When Zr6SiAs2 [P-62m] (on the lattice of Zr6SiSb2) is calculated with AM05, the average DOS within approximately ±0.2 eV of the Fermi level is 0.447 states/eV per atom.
We ran HSE06 hybrid DFT on Ni2SnSb [P-6m2, No. 187] (+2.25% biaxial strain in the (11-20) plane) and found that its average DOS within approximately ±0.2 eV of the Fermi level is 0.339 states/eV per atom and its mean Fermi velocity ⟨vF⟩ is 9.390 10⁵ m/s.